## orthorhombic Cd3AsBi (space group Cmme)
PET-MAD-S 1.6 (machine-learned potential) results
minimum optical phonon frequency ω_min at the Γ point (imaginary modes negative): -51.73 cm^-1

## orthorhombic ordered SrZr0.5Ti0.5O3 (space group Amm2)
SevenNet-l3i5+D3(BJ) (machine-learned potential) results
remark: without LO-TO splitting
highest optical phonon frequency at Γ: 759 cm^-1

## B2 AlPt (space group Pm-3m)
PET-OMat-S (machine-learned potential) results
Voigt–Reuss–Hill shear modulus: 31.22 GPa
VRH Young's modulus: 88.60 GPa
single-crystal elastic constant C11: 191.5 GPa
single-crystal elastic constant C12: 176.8 GPa
single-crystal elastic constant C44: 72.56 GPa
Poisson's ratio (Voigt–Reuss–Hill average): 0.419

## monoclinic ordered Hg2Sn0.5Ge0.5Se4 (space group C2), uniaxially strained by +1.2% along [010]
HSE06@PBE results
calculated smallest valence-to-conduction band gap at the same k-point: 0.987 eV